First-principles data

According to TM, an Al<sub>Ga</sub> center (site 2 of 4) in Ga<sub>7</sub>NAs<sub>6</sub> (I-4m2) (1 in every 14 substituted) (remark: doubtful: it includes the strain energy of another functional's geometry) has a substitution energy E<sub>sub</sub> of -0.17 eV.
At the DFT-HSE06 level, Ti2Ru3Ir3Al4 (Imm2) shows a density of states within about 0.4 eV of the Fermi energy of 0.176 states/eV per atom.